{"formula": "CuF6HgRb", "sg": "Imma", "xc": "HSE06", "theoretical direct gap E_g^dir [eV]": 2.87, "theoretical E_g (with SOC) [eV]": 2.77}
{"formula": "AsBe2H2Rb", "sg": "Cmcm", "xc": "HSE06", "theoretical direct gap E_g^dir [eV]": 3.23, "theoretical E_g (with SOC) [eV]": 3.07}
{"formula": "C8H18N4O3", "sg": "C2/c", "xc": "r²SCAN+rVV10", "theoretical direct gap E_g^dir [eV]": 5.26}
{"formula": "BaAl4O7", "sg": "Pmn21", "xc": "HSE06", "theoretical direct gap E_g^dir [eV]": 6.26, "theoretical E_g (with SOC) [eV]": 6.06}
{"formula": "Cl6CrIn2Zn", "sg": "Cm", "xc": "HSE06", "theoretical direct gap E_g^dir [eV]": 3.30}
{"formula": "AlInSe3", "sg": "P61", "xc": "HSE06", "theoretical direct gap E_g^dir [eV]": 2.72, "theoretical E_g (with SOC) [eV]": 2.58}
{"formula": "FrK2TaTe4", "sg": "I-42m", "xc": "HSE06", "theoretical direct gap E_g^dir [eV]": 1.91, "theoretical E_g (with SOC) [eV]": 1.79, "theoretical spin-orbit-corrected direct band-gap energy [eV]": 1.79}
{"formula": "AgAlSeTe", "sg": "I212121", "xc": "GW (G0W0@r²SCAN)", "theoretical direct gap E_g^dir [eV]": 2.35, "quasiparticle weight at the valence band maximum": 0.77, "renormalisation factor Z at the conduction-band minimum": 0.80, "theoretical E_g (with SOC) [eV]": 2.22, "theoretical spin-orbit-corrected direct band-gap energy [eV]": 2.22}
{"formula": "CsOH·3H2O", "sg": "P21/c", "xc": "HSE06", "theoretical direct gap E_g^dir [eV]": 6.51, "theoretical E_g (with SOC) [eV]": 6.51}
{"formula": "Cl6H2Ir", "sg": "C2/c", "xc": "r²SCAN+rVV10", "theoretical direct gap E_g^dir [eV]": 0.38}
{"formula": "I6KRb3Tl2", "sg": "C2/m", "xc": "HSE06", "theoretical direct gap E_g^dir [eV]": 4.20, "theoretical E_g (with SOC) [eV]": 3.83, "theoretical spin-orbit-corrected direct band-gap energy [eV]": 3.83}
{"formula": "AtBr2In", "sg": "C2/m", "xc": "r²SCAN+rVV10", "theoretical direct gap E_g^dir [eV]": 2.12, "theoretical E_g (with SOC) [eV]": 1.38, "theoretical spin-orbit-corrected direct band-gap energy [eV]": 1.55}